Computed values

1. SrCdWMoO8 [I-4]: r2SCAN meta-GGA (remark: doubtful) hole mass (harmonic mean over directions) 2.432 m_e
2. YRu2Ge2 [I4/mmm], on the lattice of CaRu2Ge2: GGA-PBEsol phonon-limited resistivity at 300 K 22.8 μΩ cm
3. RbMoTeO6 [P312]: WC theoretical band gap 0.00 eV
4. CdSiF6 [Fm-3m]: r2SCAN+D4 lowest optical phonon at the zone centre (negative if imaginary) -67.36 cm⁻¹, mean electronic relative permittivity 1.904, long-wavelength refractive index (mean over directions) 1.380, birefringence (extraordinary less ordinary index) 0.000
5. ThCr2Si2-type LaCo2P2, at 4 GPa: PBEsol+DMFT theoretical band gap 0.00 eV; vs expt.: LaCo2P2 (I4/mmm) at ambient pressure: band gap 0 eV (a metal, no gap)
6. Pt2Si [Fm-3m]: MACE-MPA-0 (machine-learned potential) formation energy -0.73 eV per atom; vs expt.: Pt2Si (I4/mmm): formation enthalpy -213 kJ/mol, or -0.737 eV/atom (298 K)
7. CaCuAl6 [P4/mmm]: HSE06 hybrid DFT volume 18.9 Å³ per atom
8. Cd3SeTe2 [Immm]: r2SCAN meta-GGA density of states within about 0.2 eV of the Fermi level 0.236 states/eV per atom
9. BaSr2ZrSn2O9 [P3m1]: GW (G0W0@r2SCAN) theoretical band gap 5.14 eV
10. SrHfAu2 [P4/mmm], on the lattice of SrHfPd2: DFT-LDA density of states within about 0.2 eV of the Fermi level 0.756 states/eV per atom
11. Hf2GaP [Cmcm]: rev-vdW-DF2 theoretical band gap 0.00 eV
12. Cu2Au2Ag [C2/c]: EAM (force field) bulk modulus 138 GPa
13. SrCaCu2Si2 [P4mm]: HSE06 hybrid DFT volume 20.8 Å³ per atom
14. Zr5Zn [P-62m]: HSE06 hybrid DFT bulk modulus 94 GPa
15. CsKIn2Pb2 [P4mm], +1.12% shear strain between [100] and [001]: HSE06 hybrid DFT lowest optical phonon at the zone centre (negative if imaginary) 22.13 cm⁻¹
16. Li2GeSe2Te [Imm2], +3% biaxial strain in the (001) plane: r2SCAN meta-GGA (remark: doubtful) static dielectric constant 8.6
17. RbY2InS4 [P-6m2]: PBEsol+SOC electron effective mass 0.76 electron masses
18. PbSn5Te6 [C2/m]: GGA-PBEsol (remark: without LO-TO splitting) highest zone-center phonon 119 cm⁻¹
19. AlBN2 [Pmn2_1]: HSE06 hybrid DFT theoretical band gap 5.62 eV
20. rock-salt PbSe [Fm-3m], +3.6% shear strain between [001] and [110]: optB88-vdW energy relative to the unstrained cell 2.012 meV/atom, shear stress 0.601 GPa
21. InGaAlAs3 [Cm]: PET-OMAD-S+D3(BJ) (machine-learned potential) elastic Debye temperature 284.4 K
22. Sr2OI2 [Ibam], +2% biaxial strain in the (100) plane: HSEsol+SOC theoretical band gap 3.99 eV
23. FrLuSe2 [R-3m], +1.6% biaxial strain in the (10-10) plane, other dimensions held: r2SCAN meta-GGA lowest optical phonon at the zone centre (negative if imaginary) 39.52 cm⁻¹, mean electronic relative permittivity 5.209, long-wavelength refractive index (mean over directions) 2.282
24. Mg5SeTe4 [I-4m2], -2% biaxial strain in the (001) plane: HSE06 hybrid DFT theoretical band gap 3.04 eV
25. CsKH2O2 [P1]: r2SCAN meta-GGA mean electronic relative permittivity 2.531, long-wavelength refractive index (mean over directions) 1.591
26. In3AlP2Sb2 [Pmm2]: r2SCAN+SOC (remark: doubtful: it includes the strain energy of another functional's geometry) formation energy -0.30 eV per atom
27. CsAgO2 [C2/c]: GGA-PBEsol volume 24.0 Å³ per atom
28. SrMgNI [P-3m1]: r2SCAN meta-GGA electron effective mass 0.23 electron masses
29. Ga4Al2BP7 [R3m]: PET-OMAD-S (machine-learned potential) volume 18.9 Å³ per atom
30. Pr2Zr2O5S2 [I4/mmm]: GGA-PBEsol lowest optical phonon at the zone centre (negative if imaginary) 52.65 cm⁻¹
31. Zn2SnTe2Se2 [P2], at 2 GPa: r2SCAN meta-GGA theoretical band gap 0.15 eV
32. BaAu3Ag2 [P6/mmm]: GGA-PBEsol elastic constant C33 156.7 GPa, elastic constant C44 26.49 GPa, Poisson's ratio (Hill average) 0.362, longitudinal speed of sound in a polycrystal 3.262 km/s, transverse speed of sound in a polycrystal 1.518 km/s, elastic Debye temperature 183.5 K